At the GGA-PBEsol level, CuAg2Mg(110) (space group Fm-3m) (8.9 Å thick) (remark: doubtful: the k-mesh, or the interpolation on it, may be too coarse) shows a vacuum work function of 4.17 eV.

At the HISS level, Sn3AuSb(001) (space group P21/c) (12.0 Å thick) shows a vacuum work function of 4.19 eV.

At the DFT-LDA level, InMgSr3(010) (space group Cmcm) (11.0 Å thick) shows a vacuum work function of 2.68 eV.

According to r²SCAN, a (101) surface slab of AgSc4Mg (~13 Å thick, outermost Sc replaced by Y) has a vacuum work function of 3.00 eV.

According to r2SCAN+rVV10, the (100) surface of La2Ni2Au (space group Cmmm) (7.8 Å film) has a vacuum work function of 3.26 eV.

At the HSE level, AlNiCa(010) (space group Pbcm) (3.7 Å thick) (remark: doubtful) shows a vacuum work function of 2.42 eV.

According to rev-vdW-DF2, the (100) surface of Sc2Co2Zn (space group Immm) (5.9 Å film) has a vacuum work function of 4.17 eV.

At the GGA-PBEsol level, ZnCrZr2(110) (space group P4/mmm) (4.6 Å thick) shows a vacuum work function of 4.02 eV.

At the MS-B86bl level, InPd2La3Mg3(10-10) (space group P-62m) (19.6 Å thick) shows a vacuum work function of 2.62 eV.

According to GGA-PBEsol, SrSb2(010) (space group P21/m) (6.5 Å thick) has a vacuum work function of 3.37 eV.

At the rev-vdW-DF2 level, RhRuCaC2(100) (space group I-4m2) (11.1 Å thick) shows a vacuum work function of 4.95 eV.

At the r2SCAN+SOC level, PtRh3Ir3(10-11) (space group R-3) (11.2 Å thick) shows a vacuum work function of 4.84 eV.

At the GGA-PBEsol level, a (110) surface slab of Al3PtCo2 (thickness ≈ 8 Å, indices referred to the ordered cell, Si substituted for the outermost Al) shows a vacuum work function of 5.14 eV.

According to HSE, a (001) surface slab of TiPSe (thickness t ≈ 12 Å (ordered-cell indices)) has a vacuum work function of 5.11 eV.

According to r2SCAN+SOC, the (100) surface of Ag3Al (space group C2/m) (4.0 Å film) (remark: doubtful) has a vacuum work function of 4.26 eV.

According to r²SCAN, a (001) surface slab of Ni2Mo (~8 Å slab cut parallel to {0001} of the hexagonal parent structure, with Pd occupying the outermost Ni sites) has a vacuum work function of 5.18 eV.